Computed values

We ran ωB97M-V/C-PCM//B3LYP-D4 on the HF pathway for Si–N cleavage of the SiO_xN_y model cluster Si(OSiH3)2(OH)-NHSiH3 in water (3 additional explicit water molecules, 1 M etchant, associative mechanism) (remark: this method missed its lab check; the change with temperature is unreliable; ωB97M-V's Si-N barriers are far below those from measured etch rates) and found that its log10 of the Eyring rate constant per bond (s⁻¹) at 80 °C and 1 M etchant is 2.2. We ran r2SCAN-D4/SMD//B3LYP-D4 on the SiF3-NHSi(OH)3 + HF reaction in water (Si–N bond breaking, silicon nitride cluster model) (3 additional explicit water molecules, 1 M etchant, associative mechanism) (remark: this method missed its lab check; the change with temperature is unreliable; ωB97M-V's Si-N barriers are far below those from measured etch rates) and found that its log10 of the Eyring rate constant per bond (s⁻¹) at 80 °C and 1 M etchant is 8.2. We ran LC-ωPBE-D3(BJ)/SMD//B3LYP-D4 on the aqueous cleavage of the Si-N bond of Si(OH)2-NH in the ring Si(OH)2NH(SiH2NH)2 (a cluster model of silicon nitride) by HF2⁻ (3 further explicit waters, etchant at 1 mol/L, associative path) (remark: this method missed its lab check; the change with temperature is unreliable; ωB97M-V's Si-N barriers are far below those from measured etch rates) and found that its log10 of the Eyring rate constant per bond (s⁻¹) at 80 °C and 1 M etchant is 1.8. When HF2⁻-induced splitting of In(OH)2(H2O)-OIn(OH)2(H2O) (In2O3 model cluster) at its In–O bond under aqueous conditions (3 additional explicit H₂O, etchant at 1 mol L⁻¹, path starting with binding of the new group at the metal center) is calculated with PBE0-D3(BJ)/SMD//B3LYP-D4 (remark: this method missed its lab check; the change with temperature is unreliable; the metal has fewer neighbors than in many solids, so may react far more easily than its film; the metal may hold too few waters; ωB97M-V's barriers on metals are below measured ones; forms with a further bridge, which can be much lower, were left out), the log10 of the Eyring rate constant per bond (s⁻¹) at 80 °C and 1 M etchant is 8.6.